According to HSE06, a V_N-Sc_Ga pair in gallium mononitride (GaN) (charge -1, spin 1, about Cs symmetry, nucleus: Ga with 3 N at 1.99 to 2.01 Å, 2.89 Å from the atom with the most spin, mean of 2 alike) (remark: the ground state is unsure; the isotropic part lacks core polarization) has an isotropic ⁶⁹Ga hyperfine coupling a of 717 MHz and an axial ⁶⁹Ga hyperfine coupling b (A∥ = a + 2b) of 23.7 MHz.